DFT results

Within DD-r²SCANH, BeMnO2 (I-42d) (lattice fixed to that of BeMgO2) is found to have a largest spin moment on one atom of 4.515 μB.

SrMg2Co4Si4 (I-42m) (at 5 GPa) was studied in PBEsol+DMFT, where its largest lasting moment of a d shell in the paramagnet equals 0.092 μB, its largest instantaneous moment of a d shell equals 1.326 μB and its mass enhancement of the quasiparticles equals 1.204.